Simulation summary

Compound & Symmetry & Functional & Remark & Result \\
\hline
Lu6Ni3Zn2 & I4/mmm & DFT (r2SCAN) & - & shear modulus 45 GPa; Young's modulus 115 GPa \\
Co$_3$Si$_4$O$_{10}$Cl$_2$ & C2/m & r2SCAN+U+rVV10 & - & exfoliation energy 17.1 meV/Å² \\
Ba$_{18}$Y$_{11}$Mo$_6$SbO$_{54}$ & P-1 & DFT (r2SCAN) & the magnetic order is undecided & largest atomic moment 0.37 μB; magnetisation 0.00 T \\
ScPt$_5$Si & P4/mmm & r2SCAN with the RPA's correction & - & mean energy of a set of vacancies with the RPA's correction 1.94 eV \\
Ba$_2$GeSe$_3$ & P3$_1$ & DFT (r2SCAN) & - & net moment 0.00 μB/atom \\
CsTi$_9$B$_{12}$Sb$_6$ & P-31m & r2SCAN+rVV10 & - & density 5.40 g/cm³; energy above competing phases 85 meV/atom; cohesive energy 5.73 eV/atom; states at Fermi level 0.40 per eV per atom \\
Cs3GeTe3 & C2/c & hybrid DFT (HSE06) & - & computed band gap 1.92 eV \\
MnFeOsIr & P21/m & DFT (r2SCAN) & - & density 15.49 g/cm³; energy above competing phases 105 meV/atom; cohesive energy 5.92 eV/atom; states at Fermi level 0.63 per eV per atom \\
Li$_4$BaSb$_2$ & R-3m & r2SCAN+rVV10 & - & net moment 0.00 μB/atom \\
Hg$_3$Ga$_2$S$_6$ & P2$_1$ & DD-r2SCANH with spin-orbit coupling & - & computed band gap 2.05 eV \\
Zn$_3$Al$_4$O$_9$ & C2/m & hybrid DFT (HSE06) & - & computed least direct gap 5.35 eV; density 5.26 g/cm³; energy above competing phases 186 meV/atom \\
Bi$_2$Ge$_3$Se$_6$ & P2$_1$/m & r2SCAN+D4 & - & density 6.35 g/cm³; energy above competing phases 49 meV/atom \\